Calculated properties

F-doped β-Ga2O3 (C2/m, 1.67% of O sites substituted, 9.5×10²⁰ cm⁻³), ordered array of neutral impurities, 3 nearest-neighbor Ga of which 1 tetrahedral, pure host's r2SCAN lattice, local symmetry Cs, spin-orbit coupling neglected by TASK on r2SCAN geometries (remark: not checked against measurements; another form is close in energy, and other methods may prefer it) → Fermi energy measured from the bottom of the conduction band in the dopant-free host with as many added electrons and a uniform neutralizing background 0.976 eV
crystalline InGaZnO4 (R3m) at a substitutional Ge doping level of 3.1×10²¹/cm³ (In-site fraction 25%), ordered uncharged dopants in a crystal with separate gallium and zinc layers, r2SCAN-optimized lattice of the undoped material, spin-orbit effects ignored by TASK on r2SCAN geometries (remark: not checked against measurements) → εF − εc 1.920 eV
crystalline InGaZnO4 (R3m) at a substitutional F doping level of 3.1×10²¹/cm³ (O-site fraction 6.25%), crystal with Ga and Zn in separate layers, periodic array of neutral dopants, site beside 1 Ga and 3 Zn, at the undoped r2SCAN lattice, site symmetry 3m, no spin-orbit coupling by r2SCAN (remark: not checked against measurements; another form is close in energy, and other methods may prefer it) → εF − εc 1.972 eV
β-Ga2O3:Ce (C2/m) with [Ce] = 3.2×10²¹ cm⁻³ (8.33% of the Ga sites), neutral dopant in a periodic supercell, site coordinated by 6 O, undoped r2SCAN lattice parameters, without SOC by LAK on r2SCAN geometries (remark: not checked against measurements; dopant states pin the Fermi level, so the carrier count is an estimate) → penetration of the Fermi level into the rigid conduction band of the undoped host filled with as many electrons 0.482 eV, electronic density of states at EF from the undoped band structure, rigidly filled with the same number of conduction electrons 8.8e+20 per eV per cm³